Simulation summary

crystal & case & theory & remark & result \\
\hline
the aqueous cleavage of the In-N bond of InF2(H2O)-NHIn(OH)2(H2O) (a cluster model of InN) by water & 3 further explicit waters, in pure water, hydrolysis & LC-ωPBE-D3(BJ)/SMD//B3LYP-D4 & this method missed its lab check; the metal has fewer neighbors than in many solids, so may react far more easily than its film; the metal may hold too few waters; ωB97M-V's barriers on metals are below measured ones; forms with a further bridge, which can be much lower, were left out & maximum Gibbs energy rise from the reactants or any minimum to a later transition state at 25 °C 69.6 kJ/mol; per-bond log10 TST rate (rate in s⁻¹) in water alone at T = 25 °C 0.6 \\
gas-phase ligand-exchange reaction Ir(acac)(1,5-cod) + BCl₃ → Ir(1,5-cod)Cl + BCl₂OC(CH₃)(CHC(CH₃)(O)) & acac: acetylacetonate, cod: 1,5-cyclooctadiene & PBE0-D3(BJ)//ωB97X-D3(BJ) & not checked against measurements & enthalpy of reaction at 298 K -33.0 kJ/mol \\
clean Rh(111) surface & band of the up-and-down vibration of H bonded to three Rh (one mode per cell) at the reacting site before the step F* + H* → HF (earlier: HF dissociates at a bond to H), supercell cross-section 1.0 nm² & DFT-PBEsol & such values missed their lab check in r2SCAN+rVV10 & vibrational frequency in the harmonic approximation 1134 cm^-1 \\
Si0.5Ge0.5(100)-(2×1), with one F on each dimer atom & etch step (*Ge)(*Si)(*SiF)GeF + H(g) → (*Ge)(*SiF)GeHF + *Si• (H• breaking the Ge-Si back bond, from the Ge side), at a site with one Ge that starts bonded to F at 1.75, Si at 2.40, Si at 2.47 and Ge at 2.44 Å, whose 2.40 Å bond breaks, 1.22 nm² cell & r2SCAN+rVV10 & one random arrangement of the alloy & μ⊥(products adsorbed) − μ⊥(initial surface) per cell, positive toward the vacuum 0.18 e Å \\